Q: What does r²SCAN+rVV10 give for TlCr2Te4 [R-3m]?
A: The magnetic moment is 0.00 μB/atom.

Q: What does r²SCAN+rVV10 give for La4Bi2O [I4/mmm]?
A: The magnetic moment is 0.00 μB/atom.

Q: What does DFT (r2SCAN) give for Ta [R-3m]?
A: The magnetic moment is 0.00 μB/atom.

Task: estimate the r²SCAN+rVV10 result for YTe2 [P4/nmm].
Answer: magnetic moment 0.00 μB/atom